Computed values

Q: What does GGA-PBEsol give for orthorhombic manganese phosphide (100) [Pnma] (5.1 Å thick film)?
A: The net moment is 1.07 μB per atom.

Task: estimate the rev-vdW-DF2 result for an ultrathin sheet of orthorhombic CrTaSe$_4$ [Pmn2$_1$] (N = 2 layers).
Answer: net moment 0.44 μB per atom

Q: What does GGA-PBEsol give for orthorhombic FePtNi$_2$ (110) [Pmmm] (4.2 Å thick film)?
A: The net moment is 1.19 μB per atom.

Q: What does GGA-PBE give for cubic Co$_3$Au (111) [Pm-3m] (4.2 Å thick film)?
A: The net moment is 1.39 μB per atom.

Task: estimate the PBE+D3(BJ) result for monoclinic TiVTe$_4$ [P2/m].
Answer: net moment 0.21 μB per atom

In experiments on Fe (fcc, Fm-3m), the saturation moment per atom is 2.5 μB (film, metastable fcc, epitaxial, high-spin, lattice constant 3.65 A).
Q: What does r²SCAN give for fcc iron (remark: not the ground state)?
A: The net moment is 2.84 μB per atom.

Q: What does DFT-LDA give for monoclinic MoCrSi$_2$ [P2$_1$]?
A: The net moment is 0.25 μB per atom.

Q: What does r²SCAN give for an ultrathin sheet of rhombohedral GeCr$_2$SiSe$_6$ [R3] (N = 2 layers)?
A: The net moment is 0.60 μB per atom.

Task: estimate the GGA-PBEsol result for monoclinic Co$_3$NiSiGe [Pm].
Answer: net moment 0.20 μB per atom

Task: estimate the GGA-PBEsol result for the (001) surface of Co3B [Pnma] (6.5 Å film).
Answer: net moment 0.90 μB per atom

Task: estimate the HSE06@PBE result for rhombohedral Rb$_4$MoSe$_3$S [R3m].
Answer: net moment 0.22 μB per atom

Task: estimate the RPBE result for tetragonal PbRuO$_3$ [I4/mcm].
Answer: net moment 0.24 μB per atom

Task: estimate the DFT-LDA result for LuFeNiB2C [I-4m2].
Answer: net moment 0.07 μB per atom

Q: What does GGA-PBE give for fcc cobalt (111) (4.1 Å thick film)?
A: The net moment is 1.67 μB per atom.

Task: estimate the GGA-PBE result for monoclinic YCo$_2$Au$_2$As$_2$ [Pm].
Answer: net moment 0.04 μB per atom

Q: What does GGA-PBE give for monoclinic RuCoSi$_2$ (001) [P2$_1$] (9.1 Å thick film)?
A: The net moment is 0.00 μB per atom.

Task: estimate the GGA-PBE result for orthorhombic Cu$_4$MnCdSn$_2$S$_8$ [Amm2].
Answer: net moment 0.31 μB per atom

Task: estimate the GGA-PBEsol result for orthorhombic iron monoboride (001) [Pnma] (7.9 Å thick film).
Answer: net moment 0.80 μB per atom

Task: estimate the GGA-PBEsol result for a (100) film of ThCo2As2 (about 8 Å thick (on the ordered crystal's own axes), with Ni for the outermost Co).
Answer: net moment 0.03 μB per atom

Q: What does GGA-PBEsol give for monoclinic MgCd$_2$Zn$_2$CoO$_6$ [Cm]?
A: The net moment is 0.26 μB per atom.

Task: estimate the rev-vdW-DF2 result for FePS3 [C2/m].
Answer: net moment 0.71 μB per atom

Q: What does GGA-PBEsol give for rhombohedral CoCu (11-20) [R-3m] (8.6 Å thick film)?
A: The net moment is 0.82 μB per atom.

In experiments on CuCr2Se4 (Fd-3m), the saturation moment per atom is 0.706 μB (normal spinel).
Q: What does GGA-PBE give for CuCr2Se4 [Fd-3m]?
A: The net moment is 0.74 μB per atom.

Q: What does GGA-PBE give for monoclinic ScMnAu$_4$ [C2/m]?
A: The net moment is 0.65 μB per atom.

Q: What does GGA-PBEsol give for gamma-nickel (111) (8.0 Å thick film)?
A: The net moment is 0.67 μB per atom.

Task: estimate the HSE result for tetragonal LaEuVPO$_8$ [I-4m2].
Answer: net moment 0.50 μB per atom

Task: estimate the DFT-LDA result for Fe2CoPd [P4/mmm].
Answer: net moment 1.91 μB per atom

Task: estimate the r²SCAN result for monoclinic HfTi$_2$VO$_8$ [P2/m].
Answer: net moment 0.08 μB per atom

Task: estimate the DFT-LDA result for a thin (111)-oriented layer of gold (around 12 angstroms thick, outermost gold swapped out for nickel).
Answer: net moment 0.21 μB per atom

Q: What does r²SCAN give for Y3ErNi4Sb4 [P-43m, #215]?
A: The net moment is 0.25 μB per atom.

Q: What does GGA-PBE give for orthorhombic Fe$_2$SeTe (100) [Pmmn] (7.8 Å thick film)?
A: The net moment is 0.65 μB per atom.

Task: estimate the rev-vdW-DF2 result for Ta2MoCo [Fm-3m].
Answer: net moment 0.24 μB per atom